compound	space group	functional	unscreened Drude ħω_p [eV]	smallest principal Drude plasma energy ħω_p [eV]	lowest bulk plasmon energy [eV]	solar absorptance α<sub>s</sub> (opaque) [%]	luminous transmittance T<sub>lum</sub> for a 10 nm thin film [%]	spectral width of the indefinite-permittivity range [eV]
rhombohedral Cu<sub>3</sub>Ir<sub>3</sub>S<sub>8</sub>	R-3m	r²SCAN	1.39	1.33	21.82	62	49	0.00